DFT results

## orthorhombic ordered K0.75Na0.25CN (space group Fmm2)
r²SCAN results
remark: doubtful: the cell and its end members may not have kept one structure
ΔE_mix vs. Pmmn NaCN and Pmmn KCN: 8.900 meV per atom